First-principles data

With LDA, we obtain for RbCdYBr3Cl3 [P1] (remark: doubtful: it includes the strain energy of another functional's geometry) an energy of mixing from RbCdYBr6 and RbCdYCl6 in the P312 structure of -1.673 meV/atom.